## I-doped SnO2 (P42/mnm, 2.08% of O sites substituted, 1.1×10²¹ cm⁻³), neutral dopant superlattice, lattice fixed at the undoped r2SCAN value, C_s site, without SOC
LAK on r2SCAN geometries results
remark: not checked against measurements; another form is close in energy, and other methods may prefer it
theoretical band centre of the I p gap band above the VBM: 0.35 eV
theoretical bottom of the I p in-gap level, above E_VBM: 0.33 eV
theoretical maximum energy of the I p level in the gap above the VBM: 0.38 eV
occupation of the in-gap I p state: 100 %
I site projection of the I p impurity level in the gap: 30 %